formula  case  method  theoretical lowest direct bandgap [eV]
At2Pb  isolated sheet, bilayer, 180° twist, At on top of At  HSE12  2.955